HgGa₄Sb₄Te [R3m] / SevenNet-l3i5 (machine-learned potential) / formation energy -0.14 eV per atom
BeHgZn₂S₄ [R3m] / r2SCAN meta-GGA / formation energy -0.77 eV per atom
TaRhGe [Pnma] / r2SCAN meta-GGA / formation energy -0.59 eV per atom
NbRhSb [F4̄3m] / r2SCAN meta-GGA / formation energy -0.44 eV per atom
Nb₂Fe₃Al [P6₃/mmc] / DFT (PBEsol) / formation energy -0.30 eV per atom
Cu₄La₃SbO₄S₂Se₂ [I4mm] / HSE06 hybrid DFT / formation energy -1.87 eV per atom
CrPS3Te [C2/m], sheet, 1 layer / r2SCAN+rVV10 / formation energy -0.48 eV per atom
In₂Al₅GaTe₄S₄ [Cm] / PET-OMAD-S+D3(BJ) (machine-learned potential) / formation energy -0.44 eV per atom
Po₂Bi₂S [R3̄m], freestanding sheet, 1-layer-thick film / SG4 (remark: doubtful: it includes the strain energy of another functional's geometry) / formation energy -0.17 eV per atom
Pb₃Sn₂STe₄ [R3m] / vdW-DF2 (remark: doubtful: it includes the strain energy of another functional's geometry) / formation energy -0.38 eV per atom
B4PN3 [Imm2] / HSE06 hybrid DFT (remark: doubtful: it includes the strain energy of another functional's geometry) / formation energy -0.73 eV per atom
TaRh2 [Cmmm] / r2SCAN+rVV10 (remark: doubtful: it includes the strain energy of another functional's geometry) / formation energy -0.63 eV per atom